{"formula": "Ca1 P2 Zn2", "sg": "P-3m1, no. 164", "case": "biaxial ε∥ = -1%, (0001) plane", "xc": "PBEsol+D3(BJ)", "direction-averaged hole mass mh (harmonic mean) [mₑ]": 0.220, "E(ε) − E(0) [meV/atom]": 2.550, "average of the two in-plane principal stresses (tension taken as positive) [GPa]": -2.083}
{"formula": "O1 P2 Si2", "sg": "Cmc21, no. 36", "xc": "PBE", "direction-averaged hole mass mh (harmonic mean) [mₑ]": 0.824, "Voigt–Reuss–Hill shear modulus [GPa]": 36.59, "aggregate Young's modulus Y (VRH) [GPa]": 83.10, "νH": 0.136, "vL (polycrystal) [km s⁻¹]": 6.077}
{"formula": "MgS", "sg": "P63mc", "case": "+1% biaxial strain in the (0001) plane", "xc": "PBEsol", "direction-averaged hole mass mh (harmonic mean) [mₑ]": 0.653, "E(ε) − E(0) [meV/atom]": 1.373, "average of the two in-plane principal stresses (tension taken as positive) [GPa]": 0.968}
{"formula": "WMo3Se3Te5", "sg": "P3m1", "xc": "GLLB-SC", "remark": "doubtful", "direction-averaged hole mass mh (harmonic mean) [mₑ]": 1.075}
{"formula": "S1 Se1 Zn2", "sg": "P3m1, no. 156", "case": "uniaxial strain ε = +1.5% along [11-20]", "xc": "r2SCAN", "direction-averaged hole mass mh (harmonic mean) [mₑ]": 0.430, "E(ε) − E(0) [meV/atom]": 1.240, "uniaxial normal stress (compression negative) [GPa]": 1.304}
{"formula": "O1 Pb1", "case": "2D sheet, same cell size and shape as SnO", "xc": "LDA", "remark": "doubtful: it relaxed to a cell whose proportions differ from the given one's by over 8%", "direction-averaged hole mass mh (harmonic mean) [mₑ]": 0.644}
{"formula": "B3NP2", "sg": "Imm2", "case": "+3% biaxial strain in the (100) plane", "xc": "PBEsol", "direction-averaged hole mass mh (harmonic mean) [mₑ]": 0.290, "E(ε) − E(0) [meV/atom]": 28.58, "average of the two in-plane principal stresses (tension taken as positive) [GPa]": 15.41}
{"formula": "Hf1 O6 Pb2 Ti1", "sg": "P4/mmm, no. 123", "xc": "PBE", "direction-averaged hole mass mh (harmonic mean) [mₑ]": 0.465}
{"formula": "B3 O10 Sb1 Zn4", "sg": "Cm, no. 8", "xc": "PBE+D3", "remark": "doubtful", "direction-averaged hole mass mh (harmonic mean) [mₑ]": 2.523}
{"formula": "O3 Si1 Zn1", "sg": "C2/m, no. 12", "case": "uniaxial strain ε = +1% along [010]", "xc": "PBE", "remark": "doubtful", "direction-averaged hole mass mh (harmonic mean) [mₑ]": 1.126}
{"formula": "S1 Se1 Sn1 Zn1", "sg": "R3m, no. 160", "xc": "vdW-DF-cx", "direction-averaged hole mass mh (harmonic mean) [mₑ]": 0.552}
{"formula": "Ge1 Sn1 Te2", "case": "2D sheet, +1% in-plane biaxial strain", "xc": "LDA", "direction-averaged hole mass mh (harmonic mean) [mₑ]": 0.101, "E(ε) − E(0) [meV/atom]": 1.862, "mean in-plane stress (σxx + σyy)/2 (negative in compression) [N/m]": 0.640}
{"formula": "Se1 Te1 Zn2", "sg": "Pm, no. 6", "case": "biaxial ε∥ = -1.5%, (001) plane", "xc": "PBEsol", "direction-averaged hole mass mh (harmonic mean) [mₑ]": 0.201, "E(ε) − E(0) [meV/atom]": 4.668, "average of the two in-plane principal stresses (tension taken as positive) [GPa]": -1.834}
{"formula": "Li2Al2SiGe3O12", "sg": "P1", "case": "+1.6% uniaxial strain along [100]", "xc": "PBE", "remark": "doubtful", "direction-averaged hole mass mh (harmonic mean) [mₑ]": 2.801}
{"formula": "B5 N6 Sc1", "sg": "Amm2, no. 38", "xc": "PBE+D3(BJ)", "remark": "doubtful", "direction-averaged hole mass mh (harmonic mean) [mₑ]": 1.310}
{"formula": "Cl4 F2 Zr3", "case": "2D sheet, +1.5% in-plane uniaxial strain perpendicular to the shortest lattice vector, other dimensions fixed", "xc": "PBEsol", "direction-averaged hole mass mh (harmonic mean) [mₑ]": 0.513, "E(ε) − E(0) [meV/atom]": 1.681, "in-plane uniaxial stress (+ tensile, − compressive) [N/m]": 1.368}
{"formula": "As3 Ga5 P2", "sg": "Imm2, no. 44", "xc": "r2SCAN", "direction-averaged hole mass mh (harmonic mean) [mₑ]": 0.181}
{"formula": "Ga3AlSb4", "sg": "Pmm2", "xc": "mBJ", "direction-averaged hole mass mh (harmonic mean) [mₑ]": 0.184}
{"formula": "Ca2 O4 Sn1", "sg": "Pbam, no. 55", "xc": "r2SCAN", "remark": "doubtful", "direction-averaged hole mass mh (harmonic mean) [mₑ]": 3.423}
{"formula": "Lu1 O7 Si2 Y1", "sg": "C2, no. 5", "case": "uniaxial strain ε = +1% along [001]", "xc": "PBEsol", "direction-averaged hole mass mh (harmonic mean) [mₑ]": 2.671, "E(ε) − E(0) [meV/atom]": 0.456, "uniaxial normal stress (compression negative) [GPa]": 1.308}
{"formula": "O2 Si1", "sg": "Pna21, no. 33", "case": "biaxial ε∥ = +1.5%, (001) plane", "xc": "SCAN", "remark": "doubtful", "direction-averaged hole mass mh (harmonic mean) [mₑ]": 2.012}
{"formula": "Te1 Zn1", "lab value": "hole mass 0.6 m_e (300 K)", "xc": "PBEsol+D3", "direction-averaged hole mass mh (harmonic mean) [mₑ]": 0.162}
{"formula": "In4 S1 Se2 Te1", "sg": "P3m1, no. 156", "xc": "PBE+D3(BJ)", "remark": "doubtful: the gap is so narrow that the bands may be inverted", "direction-averaged hole mass mh (harmonic mean) [mₑ]": 0.098}
{"formula": "scheelite-type NaReO4", "case": "biaxial ε∥ = +3.6%, (001) plane", "xc": "WC", "remark": "doubtful", "direction-averaged hole mass mh (harmonic mean) [mₑ]": 3.229}
{"formula": "Al1 As2 In6 P5", "sg": "R3m, no. 160", "case": "biaxial ε∥ = -1.5%, (0001) plane", "xc": "LAK", "direction-averaged hole mass mh (harmonic mean) [mₑ]": 0.267}
{"formula": "Cs2GeSnBr2Cl4", "sg": "I4/mmm", "xc": "r2SCAN", "direction-averaged hole mass mh (harmonic mean) [mₑ]": 0.079}
{"formula": "corundum-type In2O3", "sg": "R-3c", "case": "+3% biaxial strain in the (0001) plane", "xc": "PBEsol", "remark": "doubtful", "direction-averaged hole mass mh (harmonic mean) [mₑ]": 2.405, "E(ε) − E(0) [meV/atom]": 20.89}
{"formula": "Ba1 Te2", "sg": "I4/mcm, no. 140", "xc": "r2SCAN", "direction-averaged hole mass mh (harmonic mean) [mₑ]": 0.410}
{"formula": "Cr1 Si2", "sg": "P6422, no. 181", "case": "uniaxial strain ∥ [0001]: +2.4%, transverse dimensions constant", "lab value": "unstrained Cr1 Si2 (C40, P6222): hole mass 3.2 m_e (density-of-states)", "xc": "r2SCAN", "direction-averaged hole mass mh (harmonic mean) [mₑ]": 1.222, "E(ε) − E(0) [meV/atom]": 8.833, "uniaxial normal stress (compression negative) [GPa]": 9.827}
{"formula": "K2BiNbO6", "sg": "Fm-3m", "case": "at 2 GPa", "xc": "r2SCAN", "remark": "doubtful", "direction-averaged hole mass mh (harmonic mean) [mₑ]": 1.423}
{"formula": "NaI", "sg": "Fm-3m", "case": "-3% uniaxial strain along [111]", "xc": "PBE+D3", "direction-averaged hole mass mh (harmonic mean) [mₑ]": 0.746, "E(ε) − E(0) [meV/atom]": 1.714, "uniaxial normal stress (compression negative) [GPa]": -0.542}
{"formula": "PbZnSSe", "sg": "P3m1", "xc": "LDA", "direction-averaged hole mass mh (harmonic mean) [mₑ]": 0.538}